Simulation summary

When the intermediate in the aqueous oxidation of the Si-H bond of Si(OSiH3)2(SiH3)-H (a cluster model of silicon's native oxide) by peracetic acid with HF (3 further explicit waters, etchant at 1 mol/L, its parts already together, multistep oxidation; at this point: adduct) is calculated with ωB97M-V/SMD//B3LYP-D4, the WBI of the Si–H bond to the leaving group is 0.83, the IAO-derived charge of the silicon center is 1.21 e and the net atomic charge of the leaving H from IAO population analysis is -0.20 e.
We ran DD-RSH-CAM on the As_S defect in orthorhombic Sb2S3 (on the 4c site with 3 Sb neighbours at a mean 2.72 Å) (remark: a further charge may be stable; this method missed its lab check) and found that its maximum stable charge state is 5 e and its lowest stable charge state is -1 e.
We ran RPBE at r²SCAN's lattice on Fe on Ga's site next to P on N's site in wurtzite GaN in P63mc (charge -1, Cs symmetry) and found that its ⟨d(P–Ga)⟩ over 3 Ga neighbors of the defect P is 2.204 Å.
We ran RPBE//rev-vdW-DF2 on the decomposition of Al(CH3)2Cl* to Al(CH3)Cl* + CH3* on Cp-covered Al/Sc-terminated Al3Sc(111) at 3.0 Cp/nm² (2.03 nm² cell) (remark: the surface itself rearranges; may include a further rebuilding of the surface; any barrier to entering the layer is left out) and found that its apparent activation energy relative to the gas-phase reactant is 1.50 eV.
When a Zn atom (neighbours O at 1.88, 1.91, 2.02 and 2.41 Å; nearest metal Zn at 2.77 Å; 2.28 Å from the defect) at an O vacancy (charge +2; the missing O was bonded to 2 In and 2 Zn; nearest metals Zn at 2.3 Å, Zn at 2.3 Å, In at 2.7 Å, In at 3.0 Å and Zn at 3.0 Å) in amorphous In-Zn-O with In:Zn = 1:2 is calculated with r2SCAN meta-GGA (remark: such values missed their lab check; a learned potential made the glass), the ⁶⁷Zn quadrupolar coupling constant C_Q is 44.2 MHz and the quadrupole asymmetry parameter η is 0.71.
We ran transition-state theory with Eckart tunneling on ωB97M-V//ωB97X-D3(BJ) on the protonolysis reaction Al(CH3)2Cl(g) + PH3(g) → Al(CH3)2(PH2)(g) + HCl(g) (remark: this method missed its lab check on rates) and found that its log10(k∞/cm³ molecule⁻¹ s⁻¹) at 100 °C is -29.8, its log10(k∞/cm³ molecule⁻¹ s⁻¹) at 200 °C is -26.3, its log10(k∞/cm³ molecule⁻¹ s⁻¹) at 300 °C is -24.0 and its log10(k∞/cm³ molecule⁻¹ s⁻¹) at 400 °C is -22.3.
We ran binary-encounter-Bethe (BEB) theory on G0W0 levels//ωB97X-D3(BJ) on gaseous GeMe3(NiPr2) (name: (diisopropylamino)trimethylgermane) (remark: not checked against measurements) and found that its total electron-impact ionization cross section at 8 eV is 0.0542 Å², its total electron-impact ionization cross section at 10 eV is 0.444 Å², its total electron-impact ionization cross section at 12 eV is 1.36 Å², its total electron-impact ionization cross section at 15 eV is 4.71 Å², its total electron-impact ionization cross section at 20 eV is 12.6 Å² and its total electron-impact ionization cross section at 30 eV is 23.8 Å².
When a surface O atom (bonded to 3 Zr, and to Hf of the adsorbate; 0.8 Å below the adsorbate-free surface's top heavy atom) beside intact adsorbed Hf(NEtMe)4 on hydroxylated monoclinic ZrO2(-111) surface (4.5 bridging OH/nm²) (coverage 0.75 per nm²) is calculated with HSE06 ΔSCF on r²SCAN+rVV10 geometries (remark: its lab check passed, but had no case like this; at best metastable, as a reacted form is lower; a bond of the surface opens), the O 1s core-level binding energy (CLBE, from the surface's pre-adsorption vacuum level, aligned to one measured peak) is 534.37 eV and the O 1s CLS relative to the substrate component is -0.27 eV.